HSE06-D3(BJ)//r²SCAN+rVV10 run on H-covered InN(0001), reaction H* + H* → H2(g) (recombinative desorption) at two neighbouring top atoms (In-H and In-H), H on three top atoms in four, 1.30 nm² cell (remark: not checked against measurements; its electronic state is in doubt) finished: reaction energy ΔE before by-product desorption, products adsorbed = 0.77 eV, energy of desorption of the gaseous product = 0.17 eV
RPBE on rescaled PBEsol geometries run on Ni (nickel) (space group Fm-3m), (775) surface plane, unreconstructed, vicinal to (111) (remark: not checked against measurements) finished: specific surface energy = 1.81 J/m2 [observed: Ni (Fm-3m): mean surface energy = 1.82 J/m²]